Calculated properties

At the DFT-HSE06 level, a film, in (112̄0) orientation, of KBaBi (about 12 Å thick, with rubidium in place of the outermost potassium) shows an EA of 2.22 eV.

At the optB88-vdW level, the (010) surface of YAlN2 (space group Pna21) (3.5 Å film) shows an EA of 2.23 eV.

According to DFT-HSE06, an In₃GaP₃Sb(010) slab (space group Amm2) (16.7-Å-thick slab) has an EA of 4.10 eV.

At the DFT-PBEsol level, a SrPbSe₂(112̄0) slab (space group R3̄m) (6.5-Å-thick slab) shows an EA of 3.43 eV.

At the DFT-r2SCAN level, a Ca₂CdO₃(101̄0) slab (space group P3̄m1) (8.8-Å-thick slab) shows an EA of 2.37 eV.

At the rMGGAC level, a sheet of AcPtI shows an EA of 3.88 eV.

At the DFT (LDA) level, a BaBi₂O₆(101̄1) slab (space group P3̄1m) (3.7-Å-thick slab) shows an EA of 5.45 eV.

At the r²SCAN+D3(BJ)-ATM level, a tetragonal scheelite BiVO₄(101) slab (9.3-Å-thick slab) shows an EA of 3.49 eV.

According to DFT-PBEsol, an Ag₄SiO₄(001) slab (space group P4₂/n) (7.0-Å-thick slab) has an EA of 5.87 eV.

At the DFT (LDA) level, a brookite TiO₂(010) slab (space group Pbca) (13.8-Å-thick slab) shows an EA of 5.80 eV. In experiments on TiO2 (phase not stated), the electron affinity is 4.1 eV (from conduction band minimum versus vacuum).

At the DFT-HSE06 level, a NaPSe₃(010) slab (space group C2/m) (7.7-Å-thick slab) shows an EA of 2.99 eV.

At the DFT-PBEsol level, an In₅NAs₃Sb(112̄0) slab (space group R3m) (8.4-Å-thick slab) shows an EA of 4.42 eV.

According to PBEsol+U, a TiRuO₃(010) slab (space group P2₁/m) (11.0-Å-thick slab) has an EA of 3.75 eV.

At the DFT (LDA) level, the (100) surface of TiGeO4 (space group I-4m2) (5.6 Å film) shows an EA of 4.86 eV.

At the HSE12s level, a CaYCuTe₃(010) slab (space group P2₁/m) (4.2-Å-thick slab) shows an EA of 3.28 eV.

According to DFT-r2SCAN, a Na₄AgI₅(112̄0) slab (space group R3̄m) (6.7-Å-thick slab) has an EA of 2.35 eV.